Simulation summary

Task: estimate the r2SCAN result for Ru substituting for Co at the Σ3 (112)[11̄0] symmetric tilt boundary in fluorite CoSi₂ (lowest-energy site, one solute atom per 1.04 nm²).
Answer: shortest Ru–Si interatomic distance involving the solute 2.38 Å, shortest Ru–Co interatomic distance involving the solute 3.20 Å, atoms-in-molecules (AIM) charge of the Ru solute atom -1.24 e and Voronoi volume VV of solute Ru 14.0 Å^3